tetragonal Sc<sub>2</sub>VPt<sub>9</sub> (space group No. 123), neutral Pt-on-Sc antisite defect, cell size N<sub>atoms</sub> = 24 by PBEsol+DMFT => maximum dynamically screened moment of a d shell in the paramagnetic state 0.861 μB, largest unscreened (instantaneous) d-shell local moment 2.046 μB
tetragonal Ag<sub>5</sub>Se<sub>4</sub> (space group No. 87), Au-for-Ag substitution (6-fold site), site fraction 1/15 by PET-OMat-S (machine-learned potential) => substitution energy 0.15 eV
cubic Pd<sub>3</sub>PtSn<sub>8</sub> (space group No. 221) by PET-MAD-S 1.6 (machine-learned potential) => Hill shear modulus 20.95 GPa, VRH Young's modulus 57.85 GPa, highest Γ-point phonon frequency of the simulation cell 155.2 cm-1, ΔH<sub>mix</sub> relative to PtSn<sub>2</sub> (Fm-3m) and PdSn<sub>2</sub> (Fm-3m) 2.134 meV atom⁻¹, Poisson's ratio (Voigt–Reuss–Hill average) 0.381, polycrystalline longitudinal elastic wave velocity v<sub>l</sub> 3.508 km s⁻¹
orthorhombic RbTl<sub>3</sub>I<sub>4</sub> (space group No. 65) by DFT-HSE06 => calculated largest spacing between adjacent energy levels near the Fermi level 2.845 eV, calculated ε(lowest unoccupied) − ε(highest occupied) 2.845 eV
Zn2SeTe (space group P3m1), Ga substituting for Zn (next to 1 Se and 3 Te), 1 in 18 by PET-OMAD-S (machine-learned potential) => substitution energy 0.45 eV
Ti3In2 (space group R-3m), (0001) surface, 14.6 Å film by DFT-PBEsol => mean nearest-neighbour distance 2.793 Å, slab thickness between the outermost nuclei 13.07 Å, shortest interatomic distance d<sub>min</sub> 2.713 Å
CdSnSCl2 (space group Cmcm), two-dimensional structure, 1 layer by DFT (LDA) => E<sub>form</sub> -0.88 eV atom⁻¹
orthorhombic Y<sub>2</sub>Au<sub>4</sub>Zn<sub>5</sub> (space group No. 69), neutral Zn monovacancy (site 1 of 3), supercell size: 33 atoms, reference: pure elements by PET-OMAD-S (machine-learned potential) => E<sub>form</sub> 1.06 eV
monoclinic Sn<sub>3</sub>F<sub>8</sub> (space group No. 14), Ge-for-Sn substitution (6-fold site), site fraction 1/12 by r2SCAN+rVV10 => calculated largest spacing between adjacent energy levels near the Fermi level 3.837 eV, calculated ε(lowest unoccupied) − ε(highest occupied) 3.837 eV
Ta2WVS8 (space group P-6m2), Bi-for-Ta substitution (Bi_Ta), 1 in 6 by HSE06+D3(BJ) (remark: doubtful: it includes the strain energy of another functional's geometry) => substitution energy 5.79 eV
tetragonal Ca<sub>2</sub>ScPd<sub>3</sub>As<sub>4</sub> (space group No. 115), neutral As monovacancy (site 2 of 3), supercell size: 40 atoms, reference: pure elements by r2SCAN+SOC (remark: doubtful: it includes the strain energy of another functional's geometry) => E<sub>form</sub> 0.39 eV
PdNi4, (110) film, about 9 Å thick ({100} on the underlying cubic axes) by HISS (remark: doubtful: the run may have ended in a false, metastable or unconverged electronic or spin state) => density of states within about 0.2 eV of the Fermi energy 0.163 states/eV per atom, spin polarisation near the Fermi level 5.49 %, largest local magnetic moment (spin contribution) 1.028 μB
monoclinic FeAsTe(010) slab (space group No. 14), film 9.1 angstroms in thickness by DFT-r2SCAN => γ<sub>surf</sub> 1.05 J/m²
orthorhombic Cu<sub>2</sub>GeS<sub>3</sub> (space group No. 44), Si-for-Cu substitution, 10% Si-doped by DFT-HSE06 => density of states within about 0.4 eV of the Fermi energy 0.098 states/eV per atom
CaYAuAg (space group F-43m), Zn substituting for Au, 1 in 8 by DFT-r2SCAN => density of states within about 0.4 eV of the Fermi energy 0.642 states/eV per atom
V4Ru4Ir5 (space group I4/m), (101) surface, 10.5 Å film by rev-vdW-DF2 => density of states within about 0.2 eV of the Fermi energy 1.016 states/eV per atom